Q: What does DFT-r2SCAN give for As in place of Si at the CoSi(001) (B20) / TiN(111) (N-terminated) coincidence interface (substituting for Si 1.7 Å from the interface plane, one solute atom per 1.15 nm², matched at 6:15 surface cells, rotated by 0°, TiN strained by 1.5% and -2.4%) (remark: not checked against measurements; an idealized interface, with no sites tried inside the TiN; r2SCAN probably overstates its magnetism; may not be fully relaxed; the host has moments that may be an artifact; the interface was relaxed in a higher electronic state)?
A: The impurity segregation energy with respect to a substitutional lattice site in bulk CoSi (negative if bound) is -0.68 eV.